First-principles data

Formula	Symmetry	Case	Functional	DOS within ~0.2 eV of E_F [states/eV per atom]
Cd3GeN	Pm-3m	using the Mg3GeN cell parameters	HSE06	0.271